According to RPA+ on r2SCAN's orbitals, migration of the iodine vacancy in rock-salt LiI (q=+1) has an Em (shortest jump, 4.26 Å) of 0.69 eV.
According to r2SCAN, the (201) surface of Dy2Be2GeO7 [P-421m] (ending in 2 O over O) (remark: 4f levels left out) has an occupied surface-state energy relative to the VBM of 0.52 eV, a bulk CBM minus lowest unoccupied surface-state energy of 0.54 eV and a mean of the two principal surface stresses (tension positive) of 1.1 N/m.
At the r2SCAN level, a hafnium-on-gallium substitution complexed with a carbon-on-oxygen substitution in beta-Ga2O3 [C2/m, #12] shows a charge-state transition level (+/-) referenced to the VBM of 2.33 eV.
At the r2SCAN level, an oxygen-on-phosphorus substitution in zinc-blende InP (remark: at or just beyond a band edge in HSE06) shows an acceptor ionization energy (0/-) of 1.14 eV.
According to r2SCAN with HSE06 band edges, a bromine-on-sulfur substitution in orthorhombic CoSbS [Pbca, #61] (at the defect's most favorable μ limit) (remark: further charges may be stable) has a ΔHf (EF = E_VBM + Eg/2) of 1.79 eV.
According to r2SCAN, a (112) slab of CuAu-ordered CuAlS2 (outermost layer CuAlS2, subsurface CuAlS2) has a surface formation energy of 0.63 J m⁻².
According to r2SCAN, a substitutionally disordered alloy of Mn5Si2.25Ge0.75 [P63/mcm, #193] has a volume per atom of 13.0 A^3/atom.
According to r2SCAN, a (100) slab of orthorhombic KClO3 [Pnma, #62] (outermost layer 2 O, subsurface K) has an occupied surface-state energy relative to the VBM of 0.17 eV and a mean of the two principal surface stresses (tension positive) of 0.3 N/m.
According to HSE06, a (100) slab of monoclinic Zn2Sn2SbAs3 [C2, #5] (outermost layer a half-occupied layer of SbAs, subsurface ZnSn, from the bulk band edges) has a CBM depth below vacuum of 4.47 eV.
At the r2SCAN with HSE06 band edges level, a gallium-on-aluminum substitution in rhombohedral Al4C3 (Wyckoff position 6c at (0, 0, 0.29), growth conditions giving the defect its lowest formation energy) shows a ΔHf (EF = E_VBM + Eg/2) of 0.85 eV.
According to r2SCAN with HSE06 band edges, a nitrogen-on-oxygen substitution in monoclinic Li3SbO4 [P2/c, #13] (at (0.28, 0.4, 0.51), Wyckoff 4g, synthesis conditions most conducive to this defect) has a ΔHf (EF = E_VBM + Eg/2) of 2.91 eV.
At the r2SCAN+rVV10 level, a neutral bismuth vacancy in hexagonal LaGaBi2 [P6/mmm, #191] (Wyckoff position 1b (0, 0, 0.5), in the Bi-rich limit) shows an unrelaxed formation energy E_f of 0.89 eV.